Simulation summary

free-standing monolayer h-BN with a triangular 16-atom hole (ten B and six N) whose 12 rim atoms are replaced by O (periodic sheet of 112 atoms per cell) was studied in HSE06-D3(BJ) on r²SCAN+rVV10 geometries, where its computed gap between the filled and empty levels at Γ equals 6.05 eV.
Within HSE, a C substitutional on As next to Ga on the As site in zinc-blende gallium(III) arsenide (space group F-43m) (ground-state configuration in each charge state) (remark: the spin is unsure; it may have changed its form) is found to have a thermodynamic transition level +1/0 above the valence band edge for -2% biaxial strain on (001), in the most stable defect orientation of 0.050 eV.
gaseous InCl2(NSi2H6) (name: dichloro(disilylamido)indium) was studied in G0W0@ωB97X-D3(BJ)//ωB97X-D3(BJ), where its binding energy of occupied level 1 counted down from the HOMO, degenerate levels counted once equals 10.3 eV.
Within r²SCAN+rVV10//rev-vdW-DF2, the reaction O3* → O2* + O* on Ru(10-15) precovered with 1.2 DMPD per nm² (1.69 nm² cell, dmpd: 2,4-dimethylpentadienyl) (remark: not checked against measurements; an adsorbed state may be short-lived; it may split as it lands) is found to have a reaction energy E_rxn, non-interacting separate adsorbates of -3.53 eV.